Simulation summary

Task: estimate the r²SCAN+rVV10 result for a free-standing (011) film of 8 cation layers cut from polar orthorhombic (Pca21) HfO2 (polar axis c, with 1 × (F⁻ added on the positive face and H⁺ added on the negative face) per 37 Å² cell) (remark: not checked against measurements; the bare film is only metastable; sensitive to the arrangement of H).
Answer: ionisation potential shift relative to the clean slab (measured from the bulk valence band maximum, averaged over the two faces) 1.11 eV

Task: estimate the r²SCAN+rVV10 result for an isolated slab with 10 metal-atom layers built from bulk ferroelectric Pca21 ZrO2 in the (111) orientation (polar axis along c, 4 H2O adsorbed on each surface and 1 H⁺ transferred from the positive to the negative surface per 46 Å² cell) (remark: not checked against measurements; the bare film is only metastable; some molecules are loosely bound and turn easily; sensitive to the arrangement of H).
Answer: ionisation potential shift relative to the clean slab (measured from the bulk valence band maximum, averaged over the two faces) -1.58 eV